Simulation summary

NbRh (space group P2/m, no. 10) by DFT-r2SCAN → lattice constant a 4.867 Å, lattice constant b 2.835 Å, lattice constant c 7.032 Å, density 10.37 g/cm³, mean distance to the nearest neighbour 2.743 Å, mean distance from Rh to its 12 nearest neighbours 2.808 Å
Cu3Au-type Pt3Sn, (1 1 1) face, 6.9 Å film by PET-OMat-S (machine-learned potential) → surface energy 1.11 J/m2
ordered HfS1.5Te0.5, 2D form by optB88-vdW (remark: doubtful) → electron affinity 5.07 eV
BC2V6 (space group R-3, no. 148) by WC (remark: doubtful: it includes the strain energy of another functional's geometry) → energy of mixing from CV2 and BV2 in the P-3m1 structure 4.133 meV/atom